First-principles data

Crystal & System & Theory & Remark & Result \\
\hline
amorphous Al2O3 film surface with an areal OH density of 7.2/nm² & reaction [C6H6N]* + MoOCl4 → Cl* + [C6H6N]MoOCl3 at a full inhibitor layer of aniline (bound by aniline + OH* → C6H6N* + H2O; 4.5 per nm²), 1.11 nm² supercell & optB88-vdW//r²SCAN+rVV10 & not checked against measurements; one patch of a glass that a learned potential made; the slab has a lower form & reaction energy between isolated reactants and isolated products -0.34 eV \\
pseudomorphic Hf overlayer on single-layer WS2 & 2 ML coverage & r²SCAN+rVV10 & - & surface work function 4.26 eV; shortest distance between the first layer and substrate S atoms 2.60 Å; magnitude of the Hirshfeld spin population N↑ − N↓ per atom in the top layer 0.97 μ_B; top-layer d-band centroid relative to the Fermi energy 1.73 eV \\
non-crystalline In-Zn oxide of metal composition In:Zn = 5:1 & O atom (bonded to 2 In and 2 Zn at 1.89 to 2.28 Å), pristine, quenched model 1 & LAK on r²SCAN geometries & such values missed their lab check; a learned potential made the glass & ¹⁷O QCC (C_Q) -2.23 MHz \\
4H-silicon carbide & S_{Si} center, at the k site of Si, total magnetic moment 1 μ_B for q = +1 and 0 μ_B for q = 0 & r²SCAN & the same atoms are lower as another defect; such values missed their lab check & emission FWHM at 0 K for hole capture in charge state 0 0.40 eV \\